First-principles data

monoclinic BeSn$_{2}$F$_{6}$ (C2/c) / r2SCAN+rVV10 / hull distance 10 meV atom⁻¹ / cohesive energy 4.59 eV atom⁻¹ / mass density 4.47 g/cm^3 / formation energy with SOC -2.788 eV atom⁻¹
Zr3MnRu4 (P4/mmm) / r2SCAN / principal EFG component V$_{zz}$ at the Mn site 0.71 ×10²¹ V/m² / asymmetry parameter of the electric field gradient at Mn 0.48 / absolute value of the nuclear quadrupole coupling constant of manganese 5.67 MHz / highest ν$_{NQR}$(Mn) 1.63 MHz
tetragonal Fe$_{4}$Pt$_{15}$Cu (P4/mmm) / r2SCAN / absolute local spin moment on Fe including SOC 3.58 μB
ZrCoAs2 (P4/nmm) / r2SCAN / elastic constant C$_{11}$ 229 GPa / elastic constant C$_{12}$ 86.3 GPa / elastic constant C$_{13}$ 101 GPa / elastic constant C$_{33}$ 210 GPa / elastic constant C$_{44}$ 74.8 GPa / elastic constant C$_{66}$ 78.8 GPa
tetragonal BaBiSe$_{2}$F (P4/nmm) / HSE06 / calculated band gap 1.05 eV
tetragonal RhZnSn (P4/nmm) / r2SCAN / volume per atom 16.8 A^3/atom
orthorhombic ScAgGaSn (Pmmm) / r2SCAN / DOS at E$_{F}$ 0.33 per eV per atom
hexagonal Sc$_{4}$SnN$_{3}$ (P6$_{3}$/mmc) / r2SCAN / 2p orbital population per N atom (occupied states) 4.2 / nitrogen 2p band centre (filled states only, Fermi level at zero) -4.16 eV
TlLuMnSe3 (Cmcm) / r2SCAN+rVV10 / 3d orbital population per Mn atom (occupied states) 5.4 / centroid of the occupied Mn 3d PDOS (E$_{VBM}$ = 0) -2.72 eV / 4p orbital population per Se atom (occupied states) 4.7 / centroid of the occupied Se 4p PDOS (E$_{VBM}$ = 0) -2.37 eV
Zr2Pd2AlBi (#122) / r2SCAN / electron eff. mass (ab plane) 0.52 m_e / m$_{e}$*[001] 1.1 m_e
Co5MnO12 (C2/m) / r2SCAN+U+rVV10 / avg. spin mag. moment per Mn (own + induced) 3 μB
orthorhombic TiIr (Cmmm) / r2SCAN / rigidity modulus 81.9 GPa / E-modulus 221 GPa / lateral contraction ratio ν 0.35 / mass density 13.4 g/cm^3 / bulk modulus 242 GPa / A$_{U}$ 0.83